r2SCAN predicts that Cu3Au6Zn2 [#2] has a number of electrons in occupied 3d states per Cu atom of 9.8, a centroid of the occupied Cu 3d PDOS (EF = 0) of -2.62 eV, a number of electrons in occupied 5d states per Au atom of 9.8, a centroid of the occupied Au 5d PDOS (EF = 0) of -4.80 eV, a number of electrons in occupied 3d states per Zn atom of 10 and a centroid of the occupied Zn 3d PDOS (EF = 0) of -7.73 eV.

r²SCAN+U gives Ni3TiSn2(PO4)6 [#146] a number of electrons in occupied 3d states per Ni atom of 8.2, a VBM-referenced center of mass of the occupied Ni 3d partial DOS of -2.15 eV, a number of electrons in occupied 3d states per Ti atom of 1.9, a VBM-referenced center of mass of the occupied Ti 3d partial DOS of -4.63 eV, a number of electrons in occupied 5s states per Sn atom of 0.7 and a VBM-referenced center of mass of the occupied Sn 5s partial DOS of -8.55 eV.

r²SCAN+rVV10 predicts that C10H11N3O [#9] has a number of electrons in occupied 2p states per N atom of 3.5 and a VBM-referenced center of mass of the occupied N 2p partial DOS of -4.82 eV.

r2SCAN predicts that Sr2Au3Sn4Ge [#115] has a number of electrons in occupied 4s states per Ge atom of 1.6, a centroid of the occupied Ge 4s PDOS (EF = 0) of -8.40 eV, a number of electrons in occupied 4p states per Ge atom of 2.8 and a centroid of the occupied Ge 4p PDOS (EF = 0) of -3.68 eV.

r2SCAN predicts that Ca2LaMg5 [I4/mmm] has a number of electrons in occupied 5d states per La atom of 3.6, a centroid of the occupied La 5d PDOS (EF = 0) of -1.13 eV, a number of electrons in occupied 4f states per La atom of 0.1 and a centroid of the occupied La 4f PDOS (EF = 0) of -0.56 eV.

r2SCAN gives NbCo2Pd [#123] a number of electrons in occupied 4d states per Nb atom of 4.2, a centroid of the occupied Nb 4d PDOS (EF = 0) of -3.48 eV, a number of electrons in occupied 3d states per Co atom of 7.9, a centroid of the occupied Co 3d PDOS (EF = 0) of -2.13 eV, a number of electrons in occupied 4d states per Pd atom of 9.1 and a centroid of the occupied Pd 4d PDOS (EF = 0) of -4.46 eV.

r²SCAN+U+rVV10 predicts that CuSb2Xe2F16 [P21/c] has a number of electrons in occupied 3d states per Cu atom of 9.0, a VBM-referenced center of mass of the occupied Cu 3d partial DOS of -2.84 eV, a number of electrons in occupied 5s states per Sb atom of 0.6, a VBM-referenced center of mass of the occupied Sb 5s partial DOS of -7.83 eV, a number of electrons in occupied 5p states per Sb atom of 0.8 and a VBM-referenced center of mass of the occupied Sb 5p partial DOS of -4.54 eV.

r²SCAN+rVV10 predicts that La2YMgO [#123] has a number of electrons in occupied 5d states per La atom of 2.4, a centroid of the occupied La 5d PDOS (EF = 0) of -1.21 eV, a number of electrons in occupied 4f states per La atom of 0.1, a centroid of the occupied La 4f PDOS (EF = 0) of -1.94 eV, a number of electrons in occupied 4d states per Y atom of 1.8 and a centroid of the occupied Y 4d PDOS (EF = 0) of -1.45 eV.

r2SCAN gives Ta3Co5B2 [P4/mbm] a number of electrons in occupied 5d states per Ta atom of 4.0, a centroid of the occupied Ta 5d PDOS (EF = 0) of -3.01 eV, a number of electrons in occupied 3d states per Co atom of 7.7, a centroid of the occupied Co 3d PDOS (EF = 0) of -2.69 eV, a number of electrons in occupied 2p states per B atom of 2.8 and a centroid of the occupied B 2p PDOS (EF = 0) of -4.50 eV.

r²SCAN+rVV10 gives Ba6Sb2PBr3 [#12] a number of electrons in occupied 3p states per P atom of 5.0, a VBM-referenced center of mass of the occupied P 3p partial DOS of -0.68 eV, a number of electrons in occupied 4p states per Br atom of 5.8 and a VBM-referenced center of mass of the occupied Br 4p partial DOS of -4.34 eV.

r2SCAN gives Y2Pt4Zn3Al [#115] a number of electrons in occupied 3p states per Al atom of 2.4 and a centroid of the occupied Al 3p PDOS (EF = 0) of -3.75 eV.

r²SCAN+U gives YNiPuO6 [#163] a number of electrons in occupied 5f states per Pu atom of 4.7, a VBM-referenced center of mass of the occupied Pu 5f partial DOS of -2.20 eV, a number of electrons in occupied 2p states per O atom of 4.6 and a VBM-referenced center of mass of the occupied O 2p partial DOS of -2.53 eV.